crystal, space group, system, functional, remark, result
Li2PtH6, Fm-3m, "(111) surface, 11.4 Å film", HISS, -, theoretical minimum direct band gap 5.066 eV
Tl5Cl3Br2, C2/m, -, PET-OMat-S (machine-learned potential), -, shear modulus (VRH average) 5.56 GPa; Young's modulus (Voigt–Reuss–Hill average) 14.74 GPa; Poisson's ratio (Voigt–Reuss–Hill average) 0.325; aggregate compressional wave velocity V_P 1.917 km/s; shear sound speed (polycrystalline) 0.977 km/s; Debye temperature derived from elastic moduli 98.08 K
Ta3NbAu2, Fmm2, -, v2-sregTM, -, density of states within about 0.4 eV of the Fermi energy 0.855 states/eV per atom
(100) K2AgAuS2 surface, C2/m, t_film = 12.1 Å, DFT (PBEsol), -, VBM depth below vacuum 4.12 eV
(110) HfTi2Sb surface, Cmcm, t_film = 7.6 Å, r2SCAN meta-GGA, -, mean NN distance 2.794 Å; z_max − z_min of the slab's atomic positions 6.973 Å; smallest interatomic separation 2.673 Å
Cs2ThI6, -, "slab model of the (111) surface, thickness ≈ 14 Å, indices referred to the ordered cell", TASK, -, theoretical energy gap 4.07 eV
L12 TiPd3, -, -, DFT (PBEsol), "doubtful: the average over energy may be far from the value at the Fermi level itself, and can even change the other way", density of states within about 0.4 eV of the Fermi energy 0.871 states/eV per atom
(101) scheelite-type LiBiF4 surface, -, t_film = 9.6 Å, HSE06 hybrid DFT, -, electron affinity (EA) 1.42 eV
Co3Ga3Ge, R-3m, "neutral gallium on the cobalt site (GaCo), 28 atoms/cell", DFT (PBEsol), -, density of states within about 0.4 eV of the Fermi energy 0.616 states/eV per atom; spin polarization ratio near the Fermi energy -4.40 %; net spin magnetisation per cell 2.02 μB; maximum spin magnetic moment on a single atom 0.302 μB
YCu3Al2, Cmmm, -, DFT (PBEsol), -, density of states within about 0.4 eV of the Fermi energy 0.397 states/eV per atom
RbLiZnO2, C2/m, "Au substituting for Zn, 1 in 6", HSE06 hybrid DFT, -, substitutional energy 4.18 eV
SrPd6Sb4, P-6m2, "Y substituting for Sr, 1 in 6", r2SCAN meta-GGA, -, density of states within about 0.4 eV of the Fermi energy 0.415 states/eV per atom
Pb2SSe, P4/nmm, "(001) surface, 12.3 Å film", HSE03, doubtful: it includes the strain energy of another functional's geometry, surface energy σ 0.13 J m-2
ScGaO3, P63cm, -, DSH, -, theoretical energy gap 6.02 eV
Ba2Zn2Al, C2/m, -, DFT (PBEsol), without LO-TO splitting, ω_max(Γ) 233 1/cm
(101) Mg4YPt5 surface, P4/mmm, t_film = 9.8 Å, r2SCAN+SOC, doubtful: it includes the strain energy of another functional's geometry, surface energy σ 1.61 J m-2